Computed values

MgFe4P12 [#204] by r²SCAN → mean local plus induced spin moment per Fe atom 0.53 μB
Pd2ZrSb [#194] by r²SCAN → R at λ = 450 nm 47 %, R at λ = 550 nm 45 %, R at λ = 633 nm 48 %, R at λ = 650 nm 48 %
MnSb2H4F16 [#2] by r2SCAN+U+rVV10 → electron effective mass m_n* (density of states) 0.55 m₀, electron effective density of states (Nc) at 300 K 1e+19 cm^-3, energy offset of the next same-spin conduction band 0.77 eV, absolute energy difference between the majority- and minority-spin conduction band edges 0.07 eV, m_h* (DOS) 13 m₀, effective density of states in the valence band at 300 K 1.2e+21 cm^-3
Rh6SnSb [Fm-3m] by r²SCAN → plasma frequency 3.84 eV, v_F,rms 3.22 ×10⁵ m/s, bulk resistivity × electron mean free path 12.2 ×10⁻¹⁶ Ω m²